Computed values

AuYSO [Cm, monoclinic] by LDA (remark: doubtful: it includes the strain energy of another functional's geometry) -> mixing energy relative to YAuO₂ and YAuS₂ in the R-3m structure 13.96 meV atom⁻¹